Computed values

* the gas-phase dissociation HfF2(NH3) → HfF2 + NH3: B2GP-PLYP-D3(BJ)//ωB97X-D3(BJ) (remark: not checked against measurements; the spin-orbit correction may lower a closed shell slightly too much) D_0 0.92 eV
* F-43m 3C-SiC with 1.56% In occupancy of the Si site (7.6×10²⁰ cm⁻³), neutral dopants in a periodic supercell, lattice constants fixed at the undoped r2SCAN values, -43m site symmetry: r2SCAN (remark: not checked against measurements) ⟨dNN⟩ around In 2.124 Å, displacement of the In atom from its ideal lattice site 0.00 Å, M_tot per dopant 0.88 μB, average distance from the original host atom to its nearest neighbors before substitution 1.887 Å
* amorphous WO3 with 4.1 OH per nm² (a model of tungsten's native oxide), reaction O-H* + Hf(NMe2)4 → O-Hf(NMe2)3* + HNMe2 (Hf(NMe2)4 = tetrakis(dimethylamido)hafnium) at a full inhibitor layer of acetic acid (bound by AcOH + OH* → C2H3O2* + H2O; 3.4 per nm²), less one molecule per cell,, 1.46 nm² cell, gas at 10 Pa: transition-state theory on rev-vdW-DF2//r2SCAN+rVV10 (remark: not checked against measurements; from a constrained structure, not a true saddle; may be too low, as electrons probably enter the slab's coarsely sampled conduction band; one patch of a glass that a learned potential made; the constraint may raise the top; with estimated vibrations) activation energy of the reaction from the adsorbed state, from the local Arrhenius slope at 250 °C 0.77 eV, common logarithm of the forward reaction rate coefficient (per second, from the adsorbed state) at 250 °C 5.8, common logarithm of the rate coefficient for the reverse process (per second) at 250 °C 3.6, log10 of the reactive uptake coefficient at 250 °C -5.3
* interstitial Bi atom in fluorinated silicate glass (SiOF) containing 7% F, q = 0, cell-to-cell mean: r2SCAN+rVV10 on r2SCAN geometries (remark: not checked against measurements; the glass is a bond-switching model; charge or spin leaves the guest in some cells) effective migration barrier over 10 Å, measured from the lowest site 1.96 eV
* the reaction Ir(EtCp)(cod)* + O* → Ir(cyclo[C(CHCH3)CHCHCHCH])(cod)* + OH* on Ir(111) precovered with 5.0 O per nm², 1.61 nm² cell, cod: 1,5-cyclooctadiene: optB88-vdW//rev-vdW-DF2 (remark: the same calculation in rev-vdW-DF2 missed its lab check on clean surfaces' barriers) energy barrier measured from the isolated adsorbed reactants 1.05 eV
* rutile TiO2 (P42/mnm), Cu on Ti's site, charge -1, spin 1, about D2h symmetry, nucleus: O with 2 Ti at 1.91 to 1.92 Å and 1 Cu at 1.99 Å, 1.99 Å from the atom with the most spin, mean of 2 alike: DD-PBE0 on HSE06 geometries isotropic ¹⁷O hyperfine constant A_iso -30.7 MHz, uniaxial hyperfine constant b of the oxygen-17 nucleus (A∥ = a + 2b) -9.39 MHz, nuclear quadrupole coupling constant of ¹⁷O -4.04 MHz, net spin within the atom's Voronoi cell 0.114 electrons
* Ca (single atom) / free-standing pristine 1L 1T-PtS2: r2SCAN+rVV10 (remark: this method missed its lab check) E_bind at the most favourable binding site, free-atom reference, positive when bound 3.28 eV, saddle-point energy for passing through, measured from the free-atom limit 0.11 eV, lowest-energy-site energy with respect to bulk calcium -1.05 eV, ΔETS for passing through the sheet (ref. bulk Ca) 2.35 eV
* gas-phase dissociation InH2(tBu)⁻ → InH2 + tBu⁻: ωB97M-V//ωB97X-D3(BJ) (remark: not checked against measurements) dissociation energy at 0 K 2.92 eV
* N on O's site in amorphous In-Ga-Zn oxide (In:Ga:Zn = 1:4:1), at an O site originally bonded to Ga at 1.85 Å, Ga at 1.91 Å, Ga at 2.01 Å: DD-PBE0 (remark: a learned potential made the glass; not checked against measurements, and a related check on crystals missed; a single hole may be bound too weakly; one site in one model) effective electron correlation energy (U) -0.59 eV
* 2×1 reconstruction of Ge(100) with one H at each end of every dimer, ordered monolayer of the alkene C8H8 (Ge-H* + R-CH=CH2 → Ge-CH2CH2R*, R = phenyl), 3.13 molecules per square nanometre, with 2 in the computational cell: rev-vdW-DF2 (remark: not checked against measurements) per-molecule reaction energy ΔEr (from the uncoated surface and gaseous reactant, ΔEr < 0 favorable) -1.47 eV, reaction energy per unit area relative to the uncoated surface and gas-phase molecules (negative = favorable) -4.6 eV/nm²
* reaction NbCp(CO)* → Nb(CO)* + (Cp)* on Si-terminated NbSi2(10-12): harmonic transition-state theory on rev-vdW-DF2 (remark: this method missed its lab check on barriers; the surface itself rearranges; the barrier may be too low, as DFT didn't follow the whole path) base-10 logarithm of the forward reaction rate constant in s⁻¹ at 200 °C -17.3, base-10 logarithm of the forward reaction rate constant in s⁻¹ at 300 °C -12.0, base-10 logarithm of the forward reaction rate constant in s⁻¹ at 400 °C -8.2, log10(k_rev/s⁻¹) at 300 °C, per site at unit coverages 0.0
* Rh (Fm-3m, no. 225), suspended (100)-oriented film, 1.14 nm in thickness,, 6 layers of atoms, upper face decorated with ordered oxygen adatoms (6.9 nm⁻²), J ∥ [011], T = 300 K: RPBE on rescaled r2SCAN geometries (remark: not checked against measurements) Sharvin conductance per unit width with EF shifted by -0.2 eV 19.6 G₀/nm, Sharvin conductance per unit width with EF shifted by -0.1 eV 19.6 G₀/nm, Sharvin conductance per unit width with EF shifted by +0.1 eV 18.9 G₀/nm, Sharvin conductance per unit width with EF shifted by +0.2 eV 19.6 G₀/nm
* amorphous InGaZnO4, Ga atom (bonded to 5 O; to 4 O without the defect; 2.40 Å from the defect) at interstitial H (charge +1; as a hydroxyl; nearest metals Ga at 2.4 Å, Ga at 2.7 Å, Zn at 2.7 Å, Ga at 2.8 Å and Ga at 3.2 Å): r2SCAN (remark: not checked against measurements; a learned potential made the glass; includes a lasting rearrangement of the glass; without the cell's charged background, about 0.2 eV higher per unit of positive charge; with the core hole its sign may differ) initial-state ΔBE(Ga 1s) vs. the Ga mean in the defect-free film 0.07 eV, defect-induced initial-state shift in the Ga 1s binding energy of the same atom -0.01 eV
* gadolinium-doped wurtzite Ga0.75Sc0.25N (16.7% of cation sites), stress-free, single Ga28Sc12Gd8N48 special quasirandom structure, collective polarization reversal through the hexagonal-BN-like intermediate: r2SCAN+rVV10 (remark: this method missed its lab check; real films switch at far lower fields) Ec (intrinsic, max. path slope, forward) 17.4 MV/cm, Ec,int from the path's maximum slope, backward direction 18.7 MV/cm
* amorphous SiO2 surface model (OH coverage = 4.1 nm⁻²), band of the rock of CH3 bonded to C (mixed with the C-C stretch of CH2 bonded to C and Si; the lower in wavenumber of 2 such; one mode per cell) at the reacting site after the step O-H* + Si(nPr)Cl3 → O-Si(nPr)Cl2* + HCl, computational cell 1.5 nm² in area: PBEsol (remark: such values missed their lab check in r2SCAN+rVV10; one small patch, and a learned potential made the glass; the product may have lower forms) harmonic vibrational wavenumber ν̃ 891 1/cm
* surface vacancy defect (V_Mo) on BCC molybdenum (211), surface reconstruction not considered: PBEsol (remark: not checked against measurements) formation energy referenced to the bulk 0.87 eV
* the gas-phase dissociative electron attachment e⁻ + MoOCl(NEtMe) → MoCl(NEtMe) + O⁻: r2SCAN-D4//ωB97X-D3(BJ) (remark: not checked against measurements; a ground state's spin is unsure) 0 K thermochemical limit for the reaction 5.17 eV
* Cr single atom + V_Se(top) in free-standing 1H-MoSe2 monolayer, relaxed adsorption geometry, approach from above: r2SCAN+rVV10 Bader charge on the Cr atom 0.66 e, Hirshfeld atomic spin moment, Cr 4.11 μB, total magnetic moment 4 μB, shortest chromium–molybdenum distance 2.71 Å
* cobalt interstitial in amorphous SiO2, most stable site in each amorphous cell, cell-averaged: r2SCAN+rVV10 on r2SCAN geometries (remark: not checked against measurements; a learned potential made the glass) (+1/+2) double donor level above the valence band 1.89 eV, (0/+1) donor level above the valence band 3.89 eV, acceptor ionization energy (-1/0) 4.76 eV
* gas-phase reaction Zr(CH2SiMe3)Cl3 → ZrCl3 + CH2SiMe3: ωB97M-V//PBE0-D3(BJ) (remark: not checked against measurements) bond strength as the dissociation enthalpy at T = 298 K 308.0 kJ mol⁻¹, Gibbs free energy change of the reaction at 298 K and 1 bar 251 kJ mol⁻¹, Gibbs free energy change of the reaction at 500 K and 1 bar 210 kJ mol⁻¹, Gibbs free energy change of the reaction at 700 K and 1 bar 171 kJ mol⁻¹
* Bi2Ir2O7 (Fd-3m), r2SCAN structure: r2SCAN + spin-orbit coupling + Boltzmann transport with a constant mean free path (remark: the same calculation in r2SCAN missed its lab check) ordinary Hall coefficient for ωcτ ≪ 1 at 295 K (RH < 0 for electrons) -2.89 ×10⁻¹⁰ m³/C
* aurostibite (AuSb2), r2SCAN-relaxed structure: LAK + Boltzmann transport with a constant relaxation time (remark: the same calculation in r2SCAN missed its lab check on Hall coefficients for a constant mean free path) ordinary Hall coefficient for ωcτ ≪ 1 at 295 K (RH < 0 for electrons) -2.73 ×10⁻¹⁰ m³/C
* Si DB backed by three N atoms near the interface of Si3N4 with the polar faces of Al0.25Ga0.75N, 5.1 Å inside the a-Si3N4 layer, measured from interface 2 with the N-face (000-1) of Al0.25Ga0.75N: HISS (remark: one site in one model; the glass itself may hold the carrier; the same calculation in HSE06 missed its lab check) thermodynamic charge transition level ε(0/-1) referenced to the Al0.25Ga0.75N valence band maximum 3.76 eV
* reaction Pd(PF3)(g) + e⁻ → Pd⁻(g) + PF3(g): r2SCAN-D4//ωB97X-D3(BJ) (remark: not checked against measurements) 0 K thermochemical limit for the reaction 1.67 eV
* indium-doped wurtzite Al0.83Sc0.17N (8.33% of cation sites), stress-free, single Al36Sc8In4N48 special quasirandom structure, collective polarization reversal through the hexagonal-BN-like intermediate: r2SCAN+rVV10 (remark: this method missed its lab check; real films switch at far lower fields) Ec (intrinsic, max. path slope, forward) 23.8 MV/cm, Ec,int from the path's maximum slope, backward direction 24.0 MV/cm
* Ru(EtCp)2 adsorbed on bare TiN(100), coverage 0.86 per nm², intact: r2SCAN+rVV10 net atoms-in-molecules (Bader) charge on the adsorbate -0.08 e, adsorbate-induced work function change -0.38 eV
* Mo5Si3 (I4/mcm), (101) surface, outer planes as cut: Mo/MoSi/Mo/Si at depths of 0.0/0.1/0.2/0.5 Å, axes: 9.7 × 9.7 × 4.9 Å: r2SCAN+rVV10//rev-vdW-DF2 (remark: not checked against measurements) E_surf (at mid-range chemical potentials) 3.3 J/m^2
* NiAl (Pm-3m), Zr migration by the vacancy mechanism, on Al's site, paired with a vacancy of Al, rich limits set by the pure elements or spontaneous vacancies, ignoring other compounds: RPBE on r2SCAN geometries (remark: the same calculation in r2SCAN missed its lab check; an upper bound; diffusion in real samples may be far faster) diffusion activation energy at the equilibrium vacancy concentration under Ni-rich conditions 2.24 eV, diffusion activation energy at the equilibrium vacancy concentration under Al-rich conditions 3.28 eV
* pristine (010) facet of Pnma NiSi (smallest lattice constant b), surface Ni atom (bonded to 4 Si, and to Cl of the adsorbate; 0.2 Å above the adsorbate-free surface's top heavy atom) beside intact adsorbed SnCl4, coverage = 0.89/nm2: PBEsol ΔSCF on r2SCAN+rVV10 geometries (remark: its lab check passed, but had no case like this; the thin slab distorts; the surface is metastable, as it has a lower form; partly dissociated, with a bond stretched by over 18%; at best metastable, as a reacted form is lower) Ni 2p3/2 chemical shift referenced to the substrate's own Ni 2p3/2 line -0.78 eV
* β-Si3N4(0001) with 6.0 Cl and 6.0 NH per nm², etch step (*N)2(*NH)SiCl + HF(g) + NH3(g) → (*N)2(*NH)SiF + HCl(g) + NH3(g) (HF replacing Cl, with NH3 as the proton's relay), 1.50 nm² cell: HSE06-D3(BJ)//r2SCAN+rVV10 (remark: one edge is a state of the slab's back; the saddle covers only a later part of the step) calculated band gap of the thin slab at the transition state, including surface states 4.84 eV
* monoclinic HfO2, Li_Hf, total spin moment of 3 μB in the +2 charge state and 2 μB in the +1 charge state: r2SCAN (remark: the same atoms are lower as another defect; the spin is unsure; one charge would lose its carrier to a band; depends on the cell's size) configuration coordinate displacement ΔQ for the +2/+1 transition 0.87 amu^½ Å, maximum atomic displacement between charge states +2 and +1 0.03 Å
* OH/H-terminated Si(100)-(2×1) (one of each per dimer, all OH on the same side of the dimer row), O atom (bonded to C and Hf; accepting an H bond from O; one of 4 alike) of intact adsorbed Hf(OMe)4, coverage = 0.85/nm2: HSE06 ΔSCF on r2SCAN+rVV10 geometries (remark: not checked against measurements) O 1s binding energy shift relative to O bonded to C and Hf in gas-phase Hf(OMe)4 -0.94 eV